Calculated properties

CaZr<sub>3</sub>C<sub>2</sub>N<sub>2</sub> [R-3m]; r2SCAN; formation energy: -1.36 eV/atom
MnAu<sub>6</sub>Al<sub>2</sub> intermetallic [C2/m]; r2SCAN; formation energy: -0.31 eV/atom
AgSbSe [Pnma]; r2SCAN+rVV10; formation energy: -0.09 eV/atom
Li14MnN5 [Cmcm]; r2SCAN; formation energy: -0.45 eV/atom